Formula	Space group	Case	Theory	Remark	Result	measured
Hg2Ta2O7	P3121	-	HSE06	-	computed minimum direct energy gap 2.34 eV; computed Eg (with SOC) 2.31 eV	Hg2Ta2O7 (Fd-3m): band gap 1.8 eV (n-type electrode)
Mn2Sc3AlO8	P4332	neutral O vacancy, O-rich	r2SCANh	-	formation energy 6.65 eV	-
Si₂BC₂P	#36	Hᵢ	the study of a defect (r2SCAN+rVV10, against HSE06's band edges)	-	mid-gap defect formation energy in the most favourable chemical-potential limit 2.40 eV	-
La₆N₅F	#151	-	r2SCAN	-	mean atomic volume 18.4 Å³ per atom	-
La₆PaO₁₂	#148	-	r2SCAN	-	formation energy per atom -3.67 eV atom⁻¹	-
Gd₂IrO₆	#13	-	r2SCAN	-	mass density 8.58 g/cm³; energy above the lowest-energy combination of other phases 41 meV/atom; atomisation energy per atom 5.99 eV atom⁻¹	-
TaPd₁₀Cu₄	#71	-	RPBE	-	RPBE ΔE_ads(*O) -0.57 eV; DFT-RPBE OH adsorption energy -0.93 eV; RPBE ΔΔE_ads (O − OH) 0.36 eV	-
Lu2W2O9	Cmc21	-	r2SCAN	-	formation energy per atom -2.93 eV atom⁻¹	-
Hf₁₄Ge₃N₁₂	#187	-	r2SCAN	-	B0 228 GPa	-
Ca₂HfO₄	#61	-	HSE06	-	computed minimum direct energy gap 6.17 eV	-
ScPt₃	#194	neutral V_Sc, in the scandium-rich limit	r2SCAN	-	formation energy 5.43 eV	-
KLiMgTe₂	#14	-	r2SCAN	-	mean atomic volume 31.6 Å³ per atom	-
CsRu2Ir2Ga2As2	P-4m2	-	r2SCAN	-	magnetic moment 0.00 μ_B/atom	-
Pt4Be	I4/m	(100) surface	r2SCAN	-	surface energy per unit area 1.64 J/m²	-
Zr₅CN₄	#194	dilute Cu impurity	r2SCAN	-	solution energy of Cu 1.84 eV; dissolution energy of copper at saturation 1.84 eV; ΔV_rel(Cu) -1.6 Å3; change in heat of solution ΔH_sol on going from the elemental reference to saturation 0.00 eV	-
OsAs₄	#14	-	HSE06 with spin-orbit coupling	-	SOC-included electronic gap at the HSE06 level 0.51 eV; E_inv (HSE06, negative for inverted bands) 0.72 eV	-
Cs3(CO3)Cl	R-3c	-	r2SCAN+rVV10	-	magnetic moment 0.00 μ_B/atom	-
Hf3Si2	P4/mbm	-	r2SCAN	-	mean energy for a set of vacant lattice sites 2.69 eV	-
BaPd3S	Pm-3m	-	r2SCAN	-	mean atomic volume 21.0 Å³ per atom	-
gadolinium(III) oxide	#186	-	r2SCAN	-	maximum local magnetic moment 6.84 μ_B; Js 0.00 T; ferromagnetic stabilization energy relative to the lowest competing magnetic order -5 meV per magnetic atom	-
Gd₂Th₂UO₁₀	#12	-	r2SCAN	-	formation energy per atom -3.86 eV atom⁻¹	-
InPaO₄	#88	neutral V_O	r2SCAN	-	change in total supercell magnetisation on introducing a vacancy 0.00 μ_B	-
copper(II) bisulfate (01-1) surface	#2	-	r2SCAN+U+rVV10	-	ionization potential (IP) 8.41 eV	-
Sc₁₁ThN₁₂	#12	-	r2SCAN	-	B0 204 GPa	-
ZnThSe₃	#63	neutral V_Se, in the selenium-rich limit	r2SCAN	-	formation energy 3.04 eV	-
Ru4GeSi3	R3	-	HSE06	-	computed minimum direct energy gap 0.80 eV; computed Eg (with SOC) 0.60 eV	-
Y₃Ni₂Sn₃	#63	-	r2SCAN	-	G-modulus 52 GPa; Young's modulus 131 GPa	-
BaBi2O4	C2/m	-	HSE06	-	computed minimum direct energy gap 3.74 eV; computed Eg (with SOC) 3.57 eV	-
Bi₃B₄Br₅ (02-21) surface	#146	-	r2SCAN+rVV10	perhaps lowered by a distortion	surface energy per unit area 0.26 J/m²	-
K₂LaSb₃O₁₀	#195	-	r2SCAN+U	-	mass density 5.49 g/cm³; energy above the lowest-energy combination of other phases 33 meV/atom	-
Ag16BiTa15O48	R-3	-	r2SCANh	-	mean atomic volume 12.1 Å³ per atom	-
Sc2Co3Ga	P63/mmc	(10-12) surface	r2SCAN	-	surface energy per unit area 1.84 J/m²	-